Crystal	Space group	System	Theory	Remark	Result
tetragonal BaMnP	P4/nmm, tetragonal	-	v2-sregTM	-	DOS within ~0.2 eV of E_F 0.532 states/eV per atom; spin polarization P close to the Fermi level -12.36 %; highest spin moment of any atom 1.689 Bohr magnetons
tetragonal Ti2Co2Pd2GaAl	P-4m2, tetragonal	on the lattice of Mn2Co2Pd2GaAl	AM05	-	DOS within ~0.2 eV of E_F 0.911 states/eV per atom; spin polarization P close to the Fermi level -2.72 %; highest spin moment of any atom 0.155 Bohr magnetons
Pd5CuAg4	P4/mmm	-	SG4	-	DOS within ~0.2 eV of E_F 0.547 states/eV per atom
rhombohedral CaAl2	R-3m, rhombohedral	on the lattice of CaSn2	r2SCAN meta-GGA	-	DOS within ~0.2 eV of E_F 0.939 states/eV per atom; Fermi velocity averaged over the Fermi surface 4.286 10⁵ m/s
tetragonal WCu3	P4/mmm, tetragonal	-	TPSS	-	DOS within ~0.2 eV of E_F 0.537 states/eV per atom; Fermi velocity averaged over the Fermi surface 5.082 10⁵ m/s
Hf2ZrSeTe5	P3m1	-	r2SCAN+D3(BJ)	-	DOS within ~0.2 eV of E_F 0.177 states/eV per atom
orthorhombic Ti2TaNi	Ama2, orthorhombic	-	r2SCAN meta-GGA	-	DOS within ~0.2 eV of E_F 0.844 states/eV per atom
TiNi2Si6	P-3m1	-2% biaxial strain in the (0001) plane	DFT (PBEsol)	-	DOS within ~0.2 eV of E_F 0.385 states/eV per atom; E(ε) − E(0) 11.84 meV/atom; average of the two in-plane principal stresses (tension taken as positive) -6.745 GPa
monoclinic Nb3MoAs6	Cm, monoclinic	at 3 GPa	r2SCAN meta-GGA	-	DOS within ~0.2 eV of E_F 0.344 states/eV per atom
tetragonal GdNb2Al4	I4/mmm, tetragonal	-	HSE06 hybrid DFT	-	DOS within ~0.2 eV of E_F 0.447 states/eV per atom; spin polarization P close to the Fermi level -0.41 %; highest spin moment of any atom 7.112 Bohr magnetons
tetragonal SrSc4Ga5	P4/mmm, tetragonal	-	WC+SOC	doubtful	DOS within ~0.2 eV of E_F 0.527 states/eV per atom
rhombohedral Co4ZnGa3	R-3m, rhombohedral	-	HSE06 hybrid DFT	-	DOS within ~0.2 eV of E_F 0.189 states/eV per atom